{"formula": "orthorhombic ordered Sr0.25Ca0.75PdP", "sg": "Pmm2, No. 25", "xc": "MACE-MPA-0 (machine-learned potential)", "formation energy [eV/atom]": -1.0}
{"formula": "monoclinic ordered PbHf2.5Zr0.5O7", "sg": "Pm, No. 6", "xc": "DFT (r2SCAN)", "formation energy [eV/atom]": -3.4}
{"formula": "orthorhombic Sn2Cd2PbSeTe4", "sg": "Cmmm, No. 65", "xc": "mBEEF", "remark": "doubtful: it includes the strain energy of another functional's geometry", "formation energy [eV/atom]": -0.3}
{"formula": "tetragonal Cu4Al", "sg": "I4/m, No. 87", "xc": "DFT-PBEsol", "formation energy [eV/atom]": -0.2}
{"formula": "monoclinic Ca2LaTaO6", "sg": "C2/m, No. 12", "xc": "SevenNet-0 (machine-learned potential)", "formation energy [eV/atom]": -3.1}
{"formula": "tetragonal Nb8Ni3Pt", "sg": "I4mm, No. 107", "xc": "DFT (r2SCAN)", "formation energy [eV/atom]": -0.2}
{"formula": "tetragonal Fe2Al", "sg": "I41/amd, No. 141", "xc": "MACE-MPA-0 (machine-learned potential)", "formation energy [eV/atom]": -0.2}
{"formula": "tetragonal ordered Ga2SiTe0.5Se0.5", "sg": "I-4, No. 82", "xc": "DFT-PBEsol", "formation energy [eV/atom]": -0.2}
{"formula": "tetragonal CaPd2GaGe", "sg": "P4/nmm, No. 129", "xc": "DFT-PBEsol", "formation energy [eV/atom]": -0.7}
{"formula": "hexagonal BaAl2O4", "sg": "P6322, No. 182", "xc": "DFT-PBEsol", "formation energy [eV/atom]": -3.1, "experimental value": "BaAl2O4 (P63): formation enthalpy -2327.6 kJ/mol (298 K)"}
{"formula": "orthorhombic La3As2S", "sg": "Immm, No. 71", "xc": "DFT-PBEsol", "formation energy [eV/atom]": -1.8}
{"formula": "triclinic Hf2ZrSnSe3S5", "sg": "P1, No. 1", "xc": "r2SCAN+rVV10", "formation energy [eV/atom]": -1.4}
{"formula": "tetragonal BaPbCr2O8", "sg": "I-4, No. 82", "xc": "WC", "remark": "doubtful: it includes the strain energy of another functional's geometry", "formation energy [eV/atom]": -2.1}
{"formula": "SrNiAl2", "sg": "R3m", "xc": "DFT-PBEsol", "formation energy [eV/atom]": -0.3}
{"formula": "hexagonal Ba2Au6Ge3", "sg": "P-62m, No. 189", "xc": "PET-OMAD-S (machine-learned potential)", "formation energy [eV/atom]": -0.4}
{"formula": "monoclinic Hf6Ta2Si2GeC", "sg": "C2, No. 5", "xc": "DFT-PBEsol", "formation energy [eV/atom]": -0.5}